We ran HSE on N_Si–H complex near the SiO2/Si(001) interface (model 3) (at a depth of 0.8 Å in amorphous SiO2 from interface 1) (remark: one site in one model; includes a wider rearrangement of the stack; its rebonding leaves an atom further out short of a bond; not checked against measurements) and found that its E(products) − E(reactants) for passivation by atom exchange with molecular H2, with εF at silicon midgap is -0.91 eV. When an N vacancy decorated with 2 H atoms in the interfacial region of Si3N4 on Si(001) (at a depth of 3.7 Å in amorphous Si3N4 from interface 1) is calculated with r²SCAN (remark: one site in one model; the passivant doesn't stay bonded at the defect; not checked against measurements), the E(products) − E(reactants) for passivation by atom exchange with molecular H2, with εF at silicon midgap is -0.49 eV.